Computed values

1. pyrite-type GeN<sub>2</sub> (Pa-3, No. 205), -2% uniaxial strain along [111]: GGA-PBEsol (remark: doubtful) m<sub>h</sub>* (harmonic average over directions) 0.487 m_0